Simulation summary

compound; space group; system; functional; result
Rb2PdF6; Fm-3m; interstitial H; r²SCAN with HSE06 band edges; "ZPL position for hole capture by a center of charge 0 2.37 eV; E_rel (h⁺ capture at q = 0) 1.31 eV; luminescence peak if a centre of charge 0 captures a hole radiatively 1.07 eV; emission linewidth at room temperature for hole capture by the 0 charge state 0.65 eV"
Bi₃SbS₆; P2₁/m, No. 11; (101̄) slab, terminated by S over Bi; r²SCAN+rVV10; Δz of surface S (positive away from the slab center) 0.00 Å